Computed values

vdW-DF2 predicts that monoclinic ordered PtSeTe₀.₅S₀.₅ (Pm) (remark: doubtful: it includes the strain energy of another functional's geometry) has an alloy formation enthalpy from the P3m1 parent compounds PtSeTe and PtSeS of -0.422 meV atom⁻¹.